DFT results

Compound, Symmetry, Case, Functional, Average phonon broadening relative to mode frequency at 300 K from the BTE with a machine-learning force field [%]
Ti3GeO8, P2/m, "temperature: 300, grain: 20", "Boltzmann equation in PET-MAD, on a structure that the potential relaxed and DFT didn't", 10.38